Computed values

## Cs atom dissolved interstitially in amorphous SiO2, charge state q = +1, electron chemical potential at midgap, average over the cells' most stable sites
DFT-r2SCAN results
remark: not checked against measurements; a learned potential made the glass
heat of solution relative to bulk Cs: -2.66 eV
solution energy relative to a free Cs atom: -3.34 eV

## tetragonal MoSi2 (space group I4/mmm), nickel-for-silicon substitution, chemical potentials bounded by the elemental phases or spontaneous vacancy formation, competing compounds not considered
DFT-r2SCAN results
remark: not checked against measurements; may not be converged with the cell's size
defect formation energy of dissolved Ni, Mo-rich chemical potentials, bulk Ni reference: 0.92 eV
defect formation energy of dissolved Ni, Si-rich chemical potentials, bulk Ni reference: 1.62 eV